Calculated properties

Crystal	Space group	Case	Functional	Remark	Surface energy per unit area [J/m²]
InGaNAs	P3m1, #156	(11-20) facet, 3.8 Å thin film	SevenNet-0 (machine-learned potential)	-	0.3
Pt4AgZn5	P4/mmm	(110) surface, 8.0 Å film	LDA	doubtful: it includes the strain energy of another functional's geometry	2.2
FePdSb$_4$	P2$_1$/c, #14	(001) facet, 9.6 Å thin film	optB88-vdW	doubtful: it includes the strain energy of another functional's geometry	0.7
MgZn$_2$S$_3$	Cmc2$_1$, #36	(100) facet, 11.6 Å thin film	r2SCAN	-	0.5
CoCu2Al4	C2/m	(100) surface, 12.5 Å film	HSE06	doubtful: it includes the strain energy of another functional's geometry	1.0
MgLuAlO$_4$	R3m, #160	(11-20) facet, 5.0 Å thin film	optB88-vdW	doubtful: it includes the strain energy of another functional's geometry	1.6
Al2GeO5	Cmcm	(001) surface, 14.2 Å film	r2SCAN	-	1.7
La$_3$Cu$_4$P$_4$O$_2$	I4/mmm, #139	(101) facet, 7.9 Å thin film	r2SCAN+rVV10	doubtful: it includes the strain energy of another functional's geometry	1.2